First-principles data

PBEsol predicts that MoSn2 in P6222 (+0.8% biaxial strain parallel to (0001)) has an atomic volume of 19.3 Å³/atom.